Crystal, Space group, Functional, Result
hexagonal K₆MnTe₄, #186, r²SCAN+rVV10, "sizes of spin moments (with spin-orbit coupling, Mn) 4.39 μB"
KI4, P1, r²SCAN+rVV10, computed band gap 0.00 eV